DFT results

A sheet of Ta2GeO2 was studied in optB88-vdW, where its D(E) averaged from about 0.2 eV below to about 0.2 eV above EF equals 0.654 states/eV per atom.
Within DFT (LDA), Ni2Cu3 (space group C2/m, No. 12) (-3% biaxial strain in the (001) plane) (remark: doubtful: the average over energy may be far from the value at the Fermi level itself, and can even change the other way) is found to have a D(E) averaged from about 0.2 eV below to about 0.2 eV above EF of 0.732 states/eV per atom.